Calculated properties

- Ni3SnPbS2 (R-3m): PBEsol near-Fermi-level density of states (DOS, window half-width ≈ 0.2 eV) 0.527 states/eV per atom
- Na4CaTe2Cl2 (I4/mmm): PBE computed min. direct gap 1.393 eV
- C2Ge2Si3Sn (Pmm2), +3% biaxial strain in the (001) plane: GFN1-xTB (tight binding) (remark: doubtful: it relaxed to a cell whose proportions differ from the given one's by over 8%) cell volume per atom 17.0 Å³/atom
- KMnO2 (I-4), on the lattice of KCoO2: PBE (remark: doubtful) near-Fermi-level density of states (DOS, window half-width ≈ 0.2 eV) 0.436 states/eV per atom